DFT results

Compound  Symmetry  Functional  Remark  Result
triclinic YbPtC₂O₆  #2  r²SCAN  -  average Bader volume of Yb 14.1 Å3; average Bader volume of Pt 23.1 Å3; average Bader volume of C 3.1 Å3; average Bader volume of O 13.4 Å3
tetragonal Pt₃PdSr₂Si₄  #115  r²SCAN  -  formation enthalpy -0.9 eV per atom
tetragonal Pt₂AcSi₂  #129  r²SCAN  -  formation enthalpy -1.1 eV per atom
orthorhombic IrScH₃  #63  r²SCAN  -  electric field gradient V_zz at Sc 1.56 ×10²¹ V/m²; asymmetry parameter η of the Sc EFG tensor 0.67; absolute value of eQV_zz/h at the scandium nucleus 8.30 MHz; Sc NQR frequency ν_NQR (highest line) 1.69 MHz
orthorhombic Ga₄Rh₅V  #65  r²SCAN  -  V/N 14 Å³/atom
monoclinic AlSe₂  #12  r2SCAN+rVV10  -  nearest-neighbour Al–Se distance 2.42 Å; closest Se–Se contact distance 2.43 Å
PtRh2Te2  Ibam  r²SCAN  -  interband ε_2 at 0.5 eV 50; interband ε_2 at 0.75 eV 43; interband ε_2 at 1 eV 38; interband ε_2 at 1.25 eV 36; interband ε_2 at 1.5 eV 30; interband ε_2 at 2 eV 23
triclinic CrTi₃Sb₂P₆O₂₄  #1  r2SCAN+U  -  occupation n_3d per Cr atom 4.0; chromium 3d band centre (filled states only, valence band top at zero) -4.48 eV; occupation n_3d per Ti atom 1.9; titanium 3d band centre (filled states only, valence band top at zero) -5.62 eV; occupation n_5s per Sb atom 1.8; antimony 5s band centre (filled states only, valence band top at zero) -8.41 eV
huntite-type yttrium chromium borate  -  r2SCAN+U  -  occupation n_2p per O atom 5.0; oxygen 2p band centre (filled states only, valence band top at zero) -3.94 eV
tetragonal Mo₂PrTlO₈  #126  r²SCAN  -  average Tl Bader charge 0.84 e; average Pr Bader charge 2.36 e; average Mo Bader charge 2.73 e; average O Bader charge -1.08 e
monoclinic MnAl₂Sb₂P₆O₂₄  #14  r2SCAN+U  -  hole effective mass along c 1.6 mₑ; m*_h,b 2.6 mₑ
hexagonal MoInS₂  #194  r2SCAN+rVV10  -  In 5s contribution to N(E_F) in states per eV per In atom 0.12; In 5p contribution to N(E_F) in states per eV per In atom 0.49; Mo 4d contribution to N(E_F) in states per eV per Mo atom 0.56; S 3p contribution to N(E_F) in states per eV per S atom 0.13
monoclinic AlZn₁₁Sc  #12  r²SCAN  -  V/N 15 Å³/atom
tetragonal RuVTa  #107  r²SCAN  -  compression modulus 241 GPa
Cu3Au-type Ir₃Ti  -  r²SCAN  -  reflectivity at 450 nm 67 %; reflectivity at 550 nm 61 %; reflectivity at 633 nm 58 %; reflectivity at 650 nm 56 %
tetragonal Au₄MnZr  #123  r²SCAN  -  d ln M/d ln V 0.28; bulk modulus under hydrostatic loading 142 GPa
RbPaSe2S  P4/mmm  r2SCAN+rVV10 shifted to the HSE06 gap  -  zero-frequency electronic refractive index 2.77; electronic contribution to the dielectric constant 7.67; real part of the complex refractive index at 589 nm 2.90; birefringence Δn at long wavelengths 0.131; birefringence at a wavelength of 589 nm 0.026; optical absorption edge at 1 μm⁻¹ (direct transitions only) 1.65 eV
orthorhombic boron nitride (BN)  #42  r2SCAN+rVV10  -  average B Bader charge 2.30 e; average N Bader charge -2.30 e
rhombohedral SmBr₂F  #160  r2SCAN+rVV10  4f levels left out  energy above the convex hull 0.0 meV atom⁻¹; mass density 5.51 g/cc
Co7(TeO3)4Br6  C2/c  r2SCAN+U shifted to the HSE06 gap  -  optical absorption edge at 1 μm⁻¹ (direct transitions only) 4.23 eV; calculated onset–gap separation (E_onset − E_gap) 0.41 eV; optical absorption edge at 10 μm⁻¹ (direct transitions only) 4.54 eV; direct absorption coefficient at 589 nm 0.00 per μm; ideal PCE at 0.5 μm absorber thickness (direct transitions only) 0.0 %
monoclinic MnCuKBr₅  #15  r2SCAN+U+rVV10  -  electric field gradient V_zz at K 1.57 ×10²¹ V/m²; asymmetry parameter η of the K EFG tensor 0.09; absolute value of eQV_zz/h at the potassium nucleus 2.29 MHz; K NQR frequency ν_NQR (highest line) 1.15 MHz; electric field gradient V_zz at Cu -12.5 ×10²¹ V/m²; asymmetry parameter η of the Cu EFG tensor 0.01
orthorhombic MoHfN₂  #62  r²SCAN  -  V/N 11 Å³/atom
orthorhombic AgLiNa₂Cl₄  #74  r²SCAN  -  nearest-neighbour Li–Cl distance 2.66 Å; nearest-neighbour Na–Cl distance 2.74 Å; nearest-neighbour Ag–Cl distance 2.75 Å
Hf4Co2In5  P2/m  r²SCAN  -  average Bader volume of Hf 15.7 Å3; average Bader volume of Co 16.7 Å3; average Bader volume of In 24.4 Å3
NaLiAc2Te4  P2/m  r2SCAN+rVV10  -  energy offset between the first and second valence bands 0.16 eV
hexagonal ZnSc₃C₂  #194  r²SCAN  -  reflectivity at 450 nm 46 %; reflectivity at 550 nm 53 %; reflectivity at 633 nm 53 %; reflectivity at 650 nm 54 %
monoclinic UK₃Sb₂Se₆  #12  r2SCAN+rVV10  -  energy above the convex hull 42 meV atom⁻¹; cohesive energy E_c 3.62 eV per atom; mass density 5.03 g/cc; formation energy with SOC -1.058 eV per atom
triclinic CuSnB₂O₆  #2  r²SCAN  -  energy above the convex hull 47 meV atom⁻¹; cohesive energy E_c 5.64 eV per atom; mass density 5.15 g/cc; formation energy with SOC -1.975 eV per atom
CoTi3Se6  R-3  r²SCAN  -  K/μ 1.35; longitudinal sound velocity v_L 4.61 km/s; shear-wave speed c_s 2.81 km/s; average sound speed v_avg 3.11 km/s; Debye characteristic temperature 341 K; minimum lattice thermal conductivity κ_min 0.78 W/mK
CaLaFeMoO6  Pc  r2SCAN+U  -  average Bader volume of Ca 11.7 Å3; average Bader volume of La 17.3 Å3; average Bader volume of Fe 7.5 Å3; average Bader volume of Mo 10.2 Å3; average Bader volume of O 12.5 Å3
ScV4Mn5  P4/mmm  r²SCAN  -  magnetization M 0.5 μB/atom
YBr2F  Immm  r2SCAN+rVV10  -  electron effective mass m_e* along the a direction 0.38 mₑ; electron m* (∥ c) 1.1 mₑ; electron effective mass along [010] 3.1 mₑ